Computed values

initially bare Mo(110), then modified (added Cl: 7.2 per nm²), recoil ejection of MoCl from the surface, kick along the outward normal to the group MoCl as a whole with ligands that it shared with its neighbours, which has 10 Mo-Mo, 1 Mo-Cl and 2 Cl-Mo bonds to the surface and whose Mo lies 1.90 Å below the highest atom, 0.84 nm² cell at 0 K, one trajectory after a recoil of 10.42 eV; r2SCAN molecular dynamics; largest displacement in the slab (as the MoCl comes clear): 0.48 Å
initially bare TiN(100), then modified (N replaced by 2 O: 1.4 per nm²), recoil ejection of TiO2 from the surface, kick along the outward normal to the group TiO2 as a whole with ligands that it shared with its neighbours, which has 4 Ti-N and 4 O-Ti bonds to the surface and whose Ti lies 1.65 Å below the highest atom, 0.71 nm² cell at 0 K, one trajectory after a recoil of 13.15 eV; r2SCAN molecular dynamics; largest displacement in the slab (as the TiO2 comes clear): 0.23 Å
Si(110):H (1 H per top Si) after H → F exchange at 9.6 sites/nm², recoil ejection of SiF from the surface, single trajectory, recoil energy 8.71 eV, whole SiF group kicked along the outward surface normal, 3 Si–Si bonds to the surface, group's Si atom 1.34 Å below the topmost atom, 1.25 nm² cell, 0 K; r2SCAN molecular dynamics; largest displacement in the slab (as the SiF comes clear): 0.56 Å
initially clean asymmetric-dimer Ge(100)-p(2×2) with Br added to a coverage of 6.3 × 10¹⁴ atoms/cm², recoil ejection of GeBr from the surface, single trajectory, recoil energy 7.012 eV, whole GeBr group kicked along the outward surface normal, 3 Ge–Ge bonds to the surface, group's Ge atom 2.18 Å below the topmost atom, 1.28 nm² cell, 0 K; r2SCAN molecular dynamics; largest displacement in the slab (as the GeBr comes clear): 0.88 Å